compound; space group; system; method; remark; result
rhombohedral LaAlO3; No. 167; P interstitial defect (P_i), chemical potentials referenced to the elemental phases; r²SCAN with HSE06 band edges; "a lower state may be missing; not checked against measurements"; "defect formation energy at mid-gap 6.68 eV; favoured charge state with the Fermi energy at the middle of the band gap 3 e"
stibnite Sb2S3; -; Al replacing Sb (Al_Sb), Wyckoff position 4c, 5-fold coordinated by S, mean distance 2.70 Å, elemental reservoirs; HSE06; "a lower state may be missing; not checked against measurements"; "defect formation energy at mid-gap -1.88 eV; favoured charge state with the Fermi energy at the middle of the band gap 0.00 e; charge-state 0 formation energy (E_F at the VB maximum) -1.88 eV; charge-state -2 formation energy (E_F at the VB maximum) 1.26 eV"
zinc-blende BP; No. 216; Pd replacing B (Pd_B), chemical potentials referenced to the elemental phases; HSE06; "a hybrid suits this metal reservoir poorly; not checked against measurements"; "defect formation energy at mid-gap 3.80 eV; favoured charge state with the Fermi energy at the middle of the band gap 0.00 e; charge-state +2 formation energy (E_F at the VB maximum) 3.06 eV; charge-state +1 formation energy (E_F at the VB maximum) 3.07 eV; charge-state 0 formation energy (E_F at the VB maximum) 3.80 eV; charge-state -1 formation energy (E_F at the VB maximum) 5.21 eV"
ScAl7N8; Cm; Bi on Al's site, an ordered alloy, on the 2a site with 4 N neighbours at a mean 1.91 Å, with the pure elements as reservoirs; rev-vdW-DF2 with HSE06 band edges; not checked against measurements; "defect formation energy at mid-gap 6.47 eV; favoured charge state with the Fermi energy at the middle of the band gap 0.00 e"
ceria (CeO2); Fm-3m; interstitial Ag, with the pure elements as reservoirs; rev-vdW-DF2 with HSE06 band edges; "a lower state may be missing; not checked against measurements"; "defect formation energy at mid-gap 2.94 eV; favoured charge state with the Fermi energy at the middle of the band gap 1 e"
Zn4SeS3; P-43m; interstitial Cu, an ordered alloy, with the pure elements as reservoirs; r²SCAN with HSE06 band edges; "a lower state may be missing; not checked against measurements"; "defect formation energy at mid-gap 1.43 eV; favoured charge state with the Fermi energy at the middle of the band gap 1 e"
rhombohedral Sb2Te3; No. 166; Ag replacing Sb (Ag_Sb), chemical potentials referenced to the elemental phases; HSE06; "an unsure finite-size correction; not checked against measurements"; "defect formation energy at mid-gap -0.34 eV; favoured charge state with the Fermi energy at the middle of the band gap -2 e; charge-state -2 formation energy (E_F at the VB maximum) 0.14 eV"
monoclinic As2Se3; No. 14; Mn interstitial defect (Mn_i), chemical potentials referenced to the elemental phases; r²SCAN+rVV10 with HSE06 band edges; "a lower state may be missing; not checked against measurements"; "defect formation energy at mid-gap -0.33 eV; favoured charge state with the Fermi energy at the middle of the band gap 2 e"
cubic Y2O3; Ia-3; interstitial Co, with the pure elements as reservoirs; HSE06; "a lower state may be missing; a hybrid suits this metal reservoir poorly; not checked against measurements"; "defect formation energy at mid-gap 1.45 eV; favoured charge state with the Fermi energy at the middle of the band gap 1 e; charge-state +4 formation energy (E_F at the VB maximum) -4.91 eV; charge-state +3 formation energy (E_F at the VB maximum) -4.84 eV; charge-state +2 formation energy (E_F at the VB maximum) -4.18 eV; charge-state +1 formation energy (E_F at the VB maximum) -1.38 eV"
GaAlSb2; No. 115; Ni replacing Al (Ni_Al), atomically ordered alloy, each species in equilibrium with its pure elemental phase; rev-vdW-DF2 with HSE06 band edges; not checked against measurements; "defect formation energy at mid-gap 1.38 eV; favoured charge state with the Fermi energy at the middle of the band gap -1 e"
Ga3AlP4; No. 215; Hf replacing Al (Hf_Al), atomically ordered alloy, each species in equilibrium with its pure elemental phase; HSE06; "a hybrid suits this metal reservoir poorly; not checked against measurements"; "defect formation energy at mid-gap 1.10 eV; favoured charge state with the Fermi energy at the middle of the band gap 1 e; charge-state +1 formation energy (E_F at the VB maximum) -0.04 eV; charge-state 0 formation energy (E_F at the VB maximum) 1.64 eV; charge-state -1 formation energy (E_F at the VB maximum) 3.86 eV"
MgZn7Se8; No. 216; Au replacing Zn (Au_Zn), ordered alloy, 4b site with 4 Se nearest neighbors at an average distance of 2.47 Å, chemical potentials set to those of the pure elements; r²SCAN with HSE06 band edges; not checked against measurements; "defect formation energy at mid-gap 2.41 eV; favoured charge state with the Fermi energy at the middle of the band gap -1 e"